a single Ni adatom at an A step (with a square microfacet) of Au(111)
functional: r²SCAN+rVV10
first-neighbour Au distance at the step foot: 2.50 angstrom
net Bader charge at the bottom of the step: 0.44 e
size of the Hirshfeld local spin moment at the step foot: 1.05 Bohr magnetons